r2SCAN+rVV10//rev-vdW-DF2 run on CoOCp adsorbed on Co(0001) (remark: the same calculation in rev-vdW-DF2 missed its lab check) finished: ΔE_form (ref. Co(s), CH4(g), H2O(g), H2(g)) = 5.39 eV
r2SCAN+rVV10 run on lone iron (Fe) atom on free-standing monolayer h-BN with a six-atom vacancy (one ring) singly H-terminated at each of 6 rim atoms, at the top of the penetration barrier (remark: a lower path may be missing) finished: E_def(sheet) = 0.91 eV
PBEsol (partly with r2SCAN force constants) + T-matrix and Boltzmann transport run on monoclinic ZrO2 in P21/c, C on Zr's site, neutral, C relaxed off the site, like an interstitial beside a vacancy, 1e20 defects/cm³ (remark: the same calculation in r2SCAN missed its lab check; the host's anharmonic force constants fit less well than usual) finished: mean defect scattering rate of 1.5 THz phonons = 8.8 ns⁻¹, mean defect scattering rate of 2 THz phonons = 29 ns⁻¹, mean defect scattering rate of 3 THz phonons = 130 ns⁻¹, mean defect scattering rate of 4 THz phonons = 160 ns⁻¹, mean defect scattering rate of 6 THz phonons = 220 ns⁻¹, mean defect scattering rate of 8 THz phonons = 210 ns⁻¹
r2SCAN on r2SCAN+rVV10 geometries run on gaseous formaldehyde (HCHO), C atom (bonded to 2 H and O), free molecule finished: ground-state partial charge on C from Bader analysis = 1.04 e, Bader charge of C with the core hole (hole charge included) = 0.09 e